Simulation summary

At the ωB97M-V//ωB97X-D3(BJ) level, gaseous In(OMe)2 (name: dimethoxoindium) shows a change in the cation's energy on relaxing from the neutral's geometry of -0.92 eV and a change in the anion's energy on relaxing from the neutral's geometry of -0.52 eV.

At the ωB97M-V//ωB97X-D3(BJ) level, gaseous RhCp(C2H4)(CO) (name: carbonyl(cyclopentadienyl)(ethylene)rhodium) shows a change in the cation's energy on relaxing from the neutral's geometry of -0.48 eV.

At the ωB97M-V//ωB97X-D3(BJ) level, gaseous GeH2Br (name: bromogermyl radical) shows a change in the cation's energy on relaxing from the neutral's geometry of -0.97 eV and a change in the anion's energy on relaxing from the neutral's geometry of -0.78 eV.

At the ωB97M-V//ωB97X-D3(BJ) level, gaseous CFClBrI (name: bromochlorofluoroiodomethane) shows a change in the cation's energy on relaxing from the neutral's geometry of -0.29 eV and a change in the anion's energy on relaxing from the neutral's geometry of -1.04 eV.

At the ωB97M-V//ωB97X-D3(BJ) level, gaseous ZrCl2Br (name: bromodichlorozirconium) shows a change in the cation's energy on relaxing from the neutral's geometry of -0.21 eV.

According to ωB97M-V//ωB97X-D3(BJ), gaseous ZrMeF2 (name: difluoro(methyl)zirconium) has a change in the cation's energy on relaxing from the neutral's geometry of -0.33 eV and a change in the anion's energy on relaxing from the neutral's geometry of -0.06 eV.

At the ωB97M-V//ωB97X-D3(BJ) level, gaseous HfH3 (name: hafnium trihydride) shows a change in the cation's energy on relaxing from the neutral's geometry of -0.44 eV.

At the ωB97M-V//ωB97X-D3(BJ) level, gaseous SnEtCl (name: chloro(ethyl)tin) shows a change in the cation's energy on relaxing from the neutral's geometry of -0.34 eV and a change in the anion's energy on relaxing from the neutral's geometry of -0.15 eV.

According to ωB97M-V//ωB97X-D3(BJ), gaseous Co(CO)2 (name: dicarbonylcobalt) has a change in the cation's energy on relaxing from the neutral's geometry of -0.31 eV.

At the ωB97M-V//ωB97X-D3(BJ) level, gaseous PtHMe3 (name: hydridotrimethylplatinum) shows a change in the cation's energy on relaxing from the neutral's geometry of -0.63 eV and a change in the anion's energy on relaxing from the neutral's geometry of -0.94 eV.

According to ωB97M-V//ωB97X-D3(BJ), gaseous Ga(NMe2) (name: (dimethylamido)gallium) has a change in the cation's energy on relaxing from the neutral's geometry of -0.51 eV.

At the ωB97M-V//ωB97X-D3(BJ) level, gaseous WOCl4(NHMe2) (name: tetrachloro(dimethylamine)oxotungsten) shows a change in the cation's energy on relaxing from the neutral's geometry (the cation is in loosely held pieces) of -1.84 eV and a change in the anion's energy on relaxing from the neutral's geometry of -0.26 eV.